## LiMoO<sub>2</sub> (space group P-1)
Boltzmann equation in r2SCAN results
wave-like tunneling fraction of the lattice thermal conductivity at 300 K from the Boltzmann transport equation with r2SCAN: 3.46 %
max/min LTC anisotropy at 300 K (DFT-r2SCAN + BTE): 3.10
r2SCAN BTE phonon thermal conductivity κ<sub>ph</sub> in the direction of poorest heat conduction at 300 K: 5.48 W/mK
mean relative phonon linewidth at 300 K (BTE, r2SCAN): 1.51 %
directionally averaged lattice thermal conductivity κ<sub>L</sub> at 300 K from the r2SCAN phonon BTE: 12.55 W/mK